| Compound | System | Functional | Result |
|---|---|---|---|
| gaseous Ga(O2CH)3 | name: tris(formato)gallium | ωB97M-V//ωB97X-D3(BJ) | Ga 4s character of the excess-electron orbital in the rearranged anion 39 %; O 2p character of the excess-electron orbital in the rearranged anion 27 %; Ga 4p character of the excess-electron orbital in the rearranged anion 23 %; share of the molecular orbital holding the rearranged anion's excess electron that falls outside the free atoms' occupied shells 6 %; root-mean-square radius of the orbital occupied by the excess electron in the rearranged anion 1.9 Å |
| gaseous Ga(O2CH)2 | name: bis(formato)gallium | ωB97M-V//ωB97X-D3(BJ) | Ga 4s character of the excess-electron orbital in the rearranged anion 44 %; O 2p character of the excess-electron orbital in the rearranged anion 29 %; Ga 4p character of the excess-electron orbital in the rearranged anion 19 %; root-mean-square radius of the orbital occupied by the excess electron in the rearranged anion 2.0 Å |